Calculated properties

| compound | space group | system | theory | remark | result |
|---|---|---|---|---|---|
| monoclinic zirconia | P2<sub>1</sub>/c, no. 14 | C-vacancy pair (CO–VO), charge -1, spin 1/2, on the O site with 4 Zr at a mean 2.21 Å and the O site with 3 Zr at a mean 2.09 Å, about C1 symmetry, nucleus: Zr with 5 O at 2.11 to 2.20 Å and 1 C at 2.12 Å, 4.15 Å from the atom with the most spin | r2SCAN on HSE06 geometries | not checked against measurements; the sign means little, as η is near 1 | ⁹¹Zr quadrupole coupling constant C<sub>Q</sub> 57.5 MHz |
| HfZrO4 | Pc | vacancy of Hf, polar orthorhombic phase, Hf and Zr in alternate (001) planes, charge -1, spin 1/2, about C1 symmetry, nucleus: Zr with 7 O at 2.05 to 2.33 Å, 4.18 Å from the atom with the most spin | PBEsol on HSE06 geometries | the state is in doubt | ⁹¹Zr quadrupole coupling constant C<sub>Q</sub> -25.2 MHz; atomic spin population (Voronoi partitioning) 0.000 electrons |